## short-circuited TiB2(0001)/GaN(0001)/TiB2(0001) capacitor with a wurtzite film and Ti-terminated electrodes, 8 cation planes thick, AlB2-type TiB2 strained to fit the film, abrupt single-domain model, at the interface that the polarization points toward
r2SCAN+rVV10 results
remark: not checked against measurements; the electrode is strained by up to 5.2%; the film reconstructed here
interface distance d from the film's terminal cations to the electrode's first atomic layer: 2.39 Å
rumpling of the electrode's first atomic plane: 0.00 Å
σ_Bader (electrode half next to the interface): 8.61 e/nm²
mean Bader charge on the outermost nitrogen atoms of the film: -1.72 e
z(outermost N) − z(outermost cations) in the film (z pointing outward): 0.99 Å

## rhombohedral Sb2Te3, I on the Te site (ITe), on the 6c site with 3 Sb neighbours at a mean 3.00 Å
r2SCAN+rVV10 with HSE06 band edges + a hydrogenic model with r2SCAN's band mass results
remark: an unsure finite-size correction; spin-orbit coupling matters here, and is left out; this method missed its lab check
ε(+/0) − Ev: 0.43 eV
Ec − ε(+/0): 0.00 eV

## deprotonation of C10H9N2⁺ to C10H8N2 and H⁺ in aqueous solution, ligand, in any protonation state: 2,2′-bipyridine
ωB97M-V/SMD//B3LYP-D4 with 12 explicit outer waters plus a DLPNO-CCSD(T) correction found without them results
remark: the method's mean absolute error on like measurements is 1.0 log units; a structure keeps a stray imaginary mode
−log Ka at 25 °C: 4.0

## Zr3Al (space group Pm-3m), Zr vacancy
RPBE + defect scattering theory results
remark: not checked against measurements
Δρ0/c in the dilute limit: 29.3 μΩ cm per at.%

## EtCp adsorbed on Si-terminated CoSi2(111)
rev-vdW-DF2 results
minimum bond length from adsorbed-species carbon to surface silicon: 1.98 Å
minimum bond length from adsorbed-species carbon to surface cobalt: 2.11 Å
largest C-C bond length inside the adsorbate: 1.53 Å

## TiN(111) capped by 1 ML O in the next-layer N positions, with one in three O bearing H, reaction OH* + aniline → NHPh* + H2O, 0.93 nm² cell
r2SCAN+rVV10 results
Ti-N distance of the bond formed in the reaction, in the product geometry: 2.26 Å

## gas-phase electron-impact dissociative ionization e + FeI(CO)3 → FeI(CO)2⁺ + CO + 2e
B2GP-PLYP-D3(BJ)//ωB97X-D3(BJ) results
remark: not checked against measurements; a ground state's spin is unsure
minimum energy thermochemically required for the reaction at 0 K: 9.37 eV

## low-density amorphous structure of InGaZnO4 at 5.24 grams per cubic centimetre, In atom (bonded to 4 O and 1 H; to 5 O without the defect; 1.81 Å from the defect) at an O vacancy holding one H (charge -1; as H on metal; the missing O was bonded to 1 In and 2 Zn; nearest metals Zn at 1.9 Å, In at 2.4 Å, Zn at 2.8 Å, Ga at 3.2 Å and Ga at 3.4 Å)
r2SCAN meta-GGA results
remark: such values missed their lab check, which had only other elements; a learned potential made the glass; metals trap two of the electrons, and in HSE06 such forms are almost never as stable as charge +1
quadrupole coupling constant C_Q of ¹¹⁵In: 367 MHz
ηQ: 0.78

## Si(100)-(2×1), with one OH and one H on each dimer, and every OH on the same side of the row, O atom (in C5H2F6O2; bonded to C, and to Si of the surface; accepting an H bond from O) of reacted hexafluoroacetylacetone (enol) (inserted into a surface Si-Si bond), coverage 0.85 per nm²
PBEsol ΔSCF on r2SCAN+rVV10 geometries results
remark: its lab check passed, but had no case like this; other products may be lower
O 1s binding energy (referenced to the vacuum level of the adsorbate-free surface, calibrated to one measured line): 536.82 eV

## H-transfer step from adsorbed AlHCl to the Ru(0001) surface, AlHCl* → AlCl* + H*
rev-vdW-DF2 results
remark: this method puts whole depositions too far uphill
reaction energy relative to isolated adsorbed species, without coadsorbate interactions: -0.08 eV

## bare CsCl-type OsSi(110) with an atomically flat surface, primitive surface cell
PBEsol with spin–orbit coupling + Boltzmann transport results
remark: the same calculation in r2SCAN missed its lab check on pure metals
fraction of drift momentum lost in surface scattering, 1 - p (0 if specular): 0.386
current-direction-averaged slope of film resistivity versus inverse thickness per surface, thick-film limit: 15.46 μΩ cm nm
resistivity size-effect coefficient per surface, Δρ × t, thick-film limit, transport along [001]: 17.74 μΩ cm nm
resistivity size-effect coefficient per surface, Δρ × t, thick-film limit, transport along [1-10]: 13.18 μΩ cm nm
complement of the specularity parameter, 1 - p, before structural relaxation (0 for specular scattering): 0.378
Δρ·d per surface, thick-film limit, p = 0: 40.08 μΩ cm nm

## B2 RhAl (space group Pm-3m)
RPBE results
change in equilibrium volume relative to rev-vdW-DF2: 3.1 %

## 4H-SiC, Pd on the Si site (PdSi), on the hexagonal site of Si, net spin 3 μB at charge -1 and 2 μB at charge -2
r2SCAN meta-GGA results
remark: such energies were too low in their lab check
vertical PL energy, conduction band electron captured by the defect at q = -1: 0.14 eV
vertical optical ionization energy, electron to the conduction band, initial charge state -2: 0.62 eV
Eem for hole capture at q = -2 (vertical, if radiative): 1.98 eV
vertical hole photoionization energy of the defect in charge state -1: 2.46 eV

## CF4 adsorbed on the clean m-ZrO2(-111) surface, coverage 0.75 per nm², intact
r2SCAN+rVV10 results
Q_Bader(adsorbate), net: -0.02 e
adsorption-induced vacuum level shift: -0.25 eV

## β-Si3N4(0001) surface with OH and NH densities of 6.0 and 6.0 nm⁻², respectively, reaction N-H* + Hf(NO3)4 → N-Hf(NO3)3* + HNO3, 1.50 nm² cell, gas at 10 Pa
transition-state theory on HSE06-D3(BJ)//r2SCAN+rVV10 results
remark: r2SCAN+rVV10 missed its lab check on sticking probabilities; includes a surface proton's move; other bonds change too; the slab has a lower form; with estimated vibrations
decadic logarithm of the rate coefficient in s⁻¹ for reaction out of the adsorbed state at 250 °C: -10.5

## gaseous La(NH2), name: amidolanthanum
B2GP-PLYP-D3(BJ)//ωB97X-D3(BJ) results
remark: not checked against measurements
adiabatic ionization energy: 5.35 eV

## Si–N bond cleavage by HF at Si(NH2)2-NH in the Si(NH2)2NH(SiH2NH) ring (silicon nitride cluster model) in aqueous solution, 3 further explicit waters, etchant at 1 mol/L, associative path
r2SCAN-D4/SMD//B3LYP-D4 results
remark: this method missed its lab check; the change with temperature is unreliable; probably overstates the barrier, as another protonated group would leave first; ωB97M-V's Si-N barriers are far below those from measured etch rates
log10 of the Eyring rate constant per bond (s⁻¹) at 80 °C and 1 M etchant: 10.4

## amorphous In-Ga-Zn oxide (In:Ga:Zn = 5:1:6), O atom (bonded to 2 In, 1 Ga and 1 Zn; 3.23 Å from the defect) at an O vacancy (charge +2; the missing O was bonded to 2 In and 2 Zn; nearest metals Zn at 1.9 Å, In at 2.2 Å, In at 2.3 Å, Zn at 2.6 Å and Ga at 3.2 Å)
LAK on r2SCAN geometries results
remark: such values missed their lab check; a learned potential made the glass
C_Q(¹⁷O): 2.55 MHz

## Ge, substitutional Ru atom (RuGe), neutral
r2SCAN + T-matrix and Boltzmann transport results
remark: this method missed its lab check
defect density required to reduce the lattice thermal conductivity by 10% at 300 K: 4.1e+19 cm⁻³
defect density required to reduce the lattice thermal conductivity by 50% at 300 K: 8.3e+20 cm⁻³

## elementary step CCHC* + * → CHC* + C* on Ir(111)
rev-vdW-DF2 results
r‡(C–C), breaking bond: 2.21 Å
modulus of the imaginary harmonic frequency of the transition structure on a rigid slab: 326 1/cm
Bader charge on the adsorbate in the transition state (net): -0.74 e
zero-point energy contribution to the forward activation barrier: -0.10 eV

## clean Mo(110) surface, C atom (in C2H6N; bonded to 3 H and N; one of 2 alike) of the adsorbed product of the step SiMe3(NMe2) → SiMe3* + NMe2*, coverage 0.89 per nm²
r2SCAN ΔSCF on r2SCAN+rVV10 geometries results
remark: not checked against measurements; the product may have lower forms
C 1s core-electron binding energy shift (ΔCEBE) from C with 3 H and one N as bonded neighbours in an isolated DMATMS molecule, adsorbate-free work function added: -1.14 eV
ΔBE_initial(C 1s) vs. C bonded to 3 H and N in Me3SiNMe2(g), with Φ of the adsorbate-free surface added: 1.53 eV
electronic relaxation component of the C 1s core-electron binding energy (CEBE) shift from C coordinated by 3 H and one N in gas-phase N,N-dimethyltrimethylsilylamine, corrected by adding the adsorbate-free substrate's work function: -2.67 eV

## yttrium-doped wurtzite GaN (33.3% of cation sites), (0001) film at +1% biaxial strain, one quasi-random Ga32Y16N48 cell, uniform polarization reversal through the layered hexagonal structure
r2SCAN+rVV10 results
saddle-point volume per cation site: 25.81 Å³
axial ratio c/a at the transition state: 1.475
calculated E_gap (at the transition state): 1.82 eV

## monoclinic (P21/c) Hf0.5Zr0.5O2 with Lu on 3.12% of the cation sites and Ta on 3.12% of the cation sites, stress-free, one quasi-random Hf15Zr15LuTaO64 cell
DFT (PBEsol) results
remark: not checked against measurements
calculated E_gap (counting any defect levels): 3.56 eV

## amorphous In-Zn-O with In:Zn = 1:1, Zn atom (bonded to 4 O at 1.91 to 2.07 Å) (the lower in coupling of 2 such), defect-free, quenched sample 4
r2SCAN with semicore states results
remark: such values missed their lab check; a learned potential made the glass; the sign means little, as η is near 1
⁶⁷Zn NMR quadrupolar coupling parameter C_Q: -17.8 MHz

## isolated Br⁰–Kr⁰ atom pair, lowest electronic state found, relative to the separate atoms
scalar-relativistic MP2 results
remark: not checked against measurements
interatomic potential at 0.6 Å: 1123.2 eV
interatomic potential at 0.7 Å: 636.4 eV
interatomic potential at 0.8 Å: 389.3 eV
interatomic potential at 0.9 Å: 252.6 eV
interatomic potential at 1 Å: 169.4 eV
interatomic potential at 1.1 Å: 114.7 eV

## Pd2LuSi2 (space group I4/mmm)
r2SCAN + Boltzmann transport results
remark: this method missed its lab check
EMFP at 295 K, ∥ a (ρλ product / phonon-limited resistivity): 6.49 nm
λc at 295 K, electron mean free path from (ρλ)_c/ρph,c: 7.99 nm
current-weighted electron MFP along a at 295 K: 7.50 nm
current-weighted electron MFP along c at 295 K: 8.61 nm

## gas-phase reaction HfCp2Me2 + H2O → HfCpMe2(OH) + CpH
ωB97M-V//PBE0-D3(BJ) results
remark: not checked against measurements
ΔH(298 K) of reaction: 23.9 kJ mol⁻¹
Gibbs free energy change of the reaction at 298 K and 1 bar: 7 kJ mol⁻¹
Gibbs free energy change of the reaction at 500 K and 1 bar: -5 kJ mol⁻¹
Gibbs free energy change of the reaction at 700 K and 1 bar: -16 kJ mol⁻¹

## isolated Na⁰–Hf⁰ atom pair, lowest electronic state found, spin-unrestricted
scalar-relativistic r2SCAN results
twice the total spin projection (2S_z) at 0.6 Å: 1
twice the total spin projection (2S_z) at 0.7 Å: 1
twice the total spin projection (2S_z) at 0.8 Å: 1
twice the total spin projection (2S_z) at 0.9 Å: 1
twice the total spin projection (2S_z) at 1 Å: 1
twice the total spin projection (2S_z) at 1.1 Å: 1

## fluorinated MgO(111), with 13.1 bridging F per nm², surface Mg atom (bonded to 3 F and 2 O, and to O of the adsorbate; 0.6 Å below the adsorbate-free surface's top heavy atom; one of 3 alike) beside adsorbed atomic O, coverage 1.09 per nm²
HSE06 ΔSCF on r2SCAN+rVV10 geometries results
remark: its lab check passed, but had no case like this; a bond of the surface opens
Mg 2p3/2 CLS relative to the substrate component: 1.07 eV

## VSi2 (space group P6_222), vacant vanadium site (Va(V))
PBEsol + defect scattering theory results
remark: not checked against measurements; only the initial slope, as a whole at.% may add far less
Tr(Δρ0)/(3c) (c → 0): 63.1 μΩ cm per at.%

## aqueous equilibrium [CdF3(H2O)2]⁻ ⇌ [CdF3(OH)]²⁻ + H2O + H⁺
DLPNO-CCSD(T)/CBS//B3LYP-D4 plus ωB97M-V/SMD solvation with no outer waters and a literature proton hydration energy results
remark: the same calculation in ωB97M-V/SMD missed its lab check; the method's mean absolute error on like measurements is 4.4 log units
−log Ka at 25 °C: 13.9

## Ni3Si (space group Pm-3m), H trapped at a vacancy of Si
r2SCAN+rVV10 on rescaled r2SCAN geometries results
remark: not checked against measurements
base-10 logarithm of the number of vacancies per host atom needed to bind half of the hydrogen atoms at 100 °C: -6.4
base-10 logarithm of the number of vacancies per host atom needed to bind half of the hydrogen atoms at 400 °C: -4.2
base-10 logarithm of the number of vacancies per host atom needed to bind half of the hydrogen atoms at 800 °C: -3.2